First-principles data

LC-ωPBE-D3(BJ)/SMD//B3LYP-D4 with no outer waters and a literature proton hydration energy gives the acid dissociation [Sn(C6H6O7)(H2O)] ⇌ [Sn(C6H5O7)(H2O)]⁻ + H⁺ in water (ligand, in any protonation state: citrate) (remark: the same calculation in ωB97M-V/SMD missed its lab check; the method's mean absolute error on like measurements is 4.1 log units) an acidity constant pK_a at 25 °C of 1.7.
harmonic transition-state theory on rev-vdW-DF2 predicts that the SiH3–H bond-breaking step SiH4* → SiH3* + H* on Si-terminated t-MoSi2(112) with 1.8 C6H6 nm⁻² preadsorbed (supercell area of 1.65 nm²) (remark: this method missed its lab check on clean surfaces' barriers) has a log10 of the forward rate coefficient in s⁻¹ at 200 °C of 7.2, a log10 of the forward rate coefficient in s⁻¹ at 300 °C of 7.8, a log10 of the forward rate coefficient in s⁻¹ at 400 °C of 8.3 and a log10(s_r) at 300 °C, with s_r the reactive sticking coefficient without blocking by the layer of -3.4.
r²SCAN on r²SCAN+rVV10 geometries gives titanium-doped 2H-WSe2 (P63/mmc) at a doping concentration of 2.0×10²¹ cm⁻³ (12.5% of W sites) (layered bulk, periodic dopants (q = 0), undoped r2SCAN+rVV10 cell, w/o SOC) (remark: not checked against measurements; its carriers are neither clearly free nor bound; the valence band edge is ill-defined) an energy shift upon doping of the lowest component of the split valence band maximum of -0.640 eV, a SW of the lowest VBM sublevel of 15 %, a valence band edge shift due to doping (second split component from the bottom) of 0.371 eV and a spectral weight in the next-to-lowest level arising from valence band edge splitting of 83 %.
RPBE at r²SCAN's lattice gives an In–N defect pair (In_Zn–N_Se) in zinc-blende ZnSe (#216) (charge 0, C3v symmetry, local vibrational mode: the highest of 2, mainly a stretch of In-N) a harmonic frequency calculated in the 64-atom host supercell with one k-point of 523 cm⁻¹.